Simulation summary

When N_O-N_O in monoclinic hafnium oxide (P21/c, #14) (charge +1, spin 1/2, on the O site with 3 Hf at a mean 2.08 Å and the O site with 3 Hf at a mean 2.08 Å, about C1 symmetry, nucleus: O with 4 Hf at 2.15 to 2.26 Å, 5.03 Å from the atom with the most spin) is calculated with hybrid DFT (HSE06), the ¹⁷O isotropic hyperfine coupling constant is -5.57 MHz, the ¹⁷O dipolar hyperfine coupling T (A∥ = a_iso + 2T) is -1.14 MHz, the ¹⁷O quadrupole coupling constant is -0.84 MHz, the EFG asymmetry parameter η is 0.16, the local spin population from Voronoi analysis is 0.007 electrons and the Ns↑ − Ns↓ in the atom's PAW sphere is 0.001 electrons. When the Pt_i defect in alpha-quartz silica (charge -1, spin 1/2, about C1 symmetry, nucleus: O with 2 Si at 1.61 to 1.72 Å, 2.84 Å from the atom with the most spin) is calculated with PBEsol on HSE06 geometries (remark: this charge is never the stable one), the ¹⁷O isotropic hyperfine coupling constant is -16.1 MHz, the ¹⁷O dipolar hyperfine coupling T (A∥ = a_iso + 2T) is -7.55 MHz, the ¹⁷O quadrupole coupling constant is -3.86 MHz and the local spin population from Voronoi analysis is 0.046 electrons.